First-principles data

Compound, Method, Intervalley separation from Γ to the lowest X or L valley [eV]
AlIn3Sb4 with +1.6% applied strain, "HSE with spin-orbit coupling, exact exchange interpolated by composition", 0.411